Simulation summary

According to r2SCAN, Al3O3N in R-3m has a calculated density of 3.74 g/cm³, an E_hull (compound itself excluded from the hull) of 57 meV atom⁻¹ and a cohesive energy of 6.21 eV atom⁻¹. In the lab, Al3O3N (cubic, Fd-3m) shows a density of 3.78 g/cm³ (calculated from lattice parameter).

At the r2SCAN+rVV10 level, GeTeSe4 in P2_1/c shows a calculated density of 5.13 g/cm³, an E_hull (compound itself excluded from the hull) of 17 meV atom⁻¹ and a cohesive energy of 3.04 eV atom⁻¹.

According to r2SCAN, Ca2Ga(CN2)2N in R3m has a calculated density of 3.02 g/cm³, an E_hull (compound itself excluded from the hull) of 223 meV atom⁻¹ and a cohesive energy of 5.35 eV atom⁻¹.

At the r2SCAN+rVV10 level, Cu3PdSbSe5 in P2_1/m shows a ΔEf of -0.21 eV atom⁻¹.

At the r2SCAN level, Re3Fe4Pd in P-6m2 shows a spin-spiral energy gain over the lowest collinear state of 0.0 meV per magnetic atom, a spin rotation per unit length along the spiral propagation direction of 0 ° per nm and a spin-spiral turn angle between the closest neighbors that turn, measured from collinear alignment of 0.00 deg.

According to r2SCANh, AgSbO3 in F-43m has a total magnetic moment per atom of 0.00 μB/atom.

According to r2SCAN+rVV10, Sn3O2 in P2 has a total magnetic moment per atom of 0.00 μB/atom.

At the r2SCAN level, Tm3ScS6 in C2/m shows a volume of 23.8 Å^3/atom.

At the r2SCAN level, AlMo2N5 in P6_3/mmc shows a calculated density of 5.06 g/cm³, an E_hull (compound itself excluded from the hull) of 421 meV atom⁻¹, a cohesive energy of 5.17 eV atom⁻¹ and a density of states at the Fermi level of 0.42 per eV per atom.

At the r2SCAN+rVV10 level, TlFeO3 in P6_3/mmc shows a ΔEf of -1.26 eV atom⁻¹.

At the r2SCAN level, FeScAl2N4 in Pc shows a volume of 11.6 Å^3/atom.

According to HSE06, K4CdP2 in R-3m has a calculated smallest valence-to-conduction band separation at the same k-point of 1.57 eV and a calculated Eg (with SOC) of 1.48 eV.

At the r2SCAN+rVV10 level, CaY2S4 in I-4m2 shows a B0 of 66 GPa.

According to r2SCAN, CuGaMoO5 in P2_1/c has a calculated smallest valence-to-conduction band separation at the same k-point of 1.46 eV.

According to r2SCAN, Sc3CrC4 in Immm has a largest atom-resolved magnetic moment of 2.26 μ_B, a spontaneous magnetization of 0.00 T, a spin polarization ratio at the Fermi energy (absolute value) of 0.00 % and a ferromagnetic stabilization energy relative to the lowest competing magnetic order of -273 meV per magnetic atom.

At the r2SCAN level, Cu4GeO4 in C2/m (remark: the magnetic order is undecided) shows a spontaneous magnetization of 0.10 T and a spin polarization ratio at the Fermi energy (absolute value) of 22 %.